DFT results

formula	space group	functional	result
AgBiS2	C2/c	r²SCAN	hole mass (at 14° from [101]) 0.33 m_e; hole mass (along b) 1.0 m_e; hole mass (at 17° from [10−1]) 1.2 m_e
BaSrIn2Cl6	R3	r²SCAN+rVV10	hole mass (in the ab plane) 2.1 m_e; hole mass (along c) 2.2 m_e
AmS2O9	P-1	r²SCAN	hole mass (at 5° from [1−11]) 6.3 m_e; hole mass (at 22° from b) 24 m_e
ZnBrCl	Cmc21	r²SCAN+rVV10	hole mass (along c) 0.99 m_e; hole mass (along b) 2.6 m_e; hole mass (along a) 3.2 m_e
LaCuZnP2	P3m1	r²SCAN	hole mass (in the ab plane) 0.32 m_e; hole mass (along c) 0.67 m_e
C32H18F4	P-1	r²SCAN+rVV10	hole mass (at 7° from a) 0.73 m_e; hole mass (at 16° from the normal to the ac plane) 5.9 m_e
C5H11O6P	P-1	r²SCAN+rVV10	hole mass (at 9° from [1−11]) 3.1 m_e; hole mass (at 29° from [110]) 3.3 m_e; hole mass (at 23° from [1−1−1]) 8.7 m_e
Ca3SF3	R-3	r²SCAN	hole mass (in the ab plane) 4.4 m_e; hole mass (along c) 13 m_e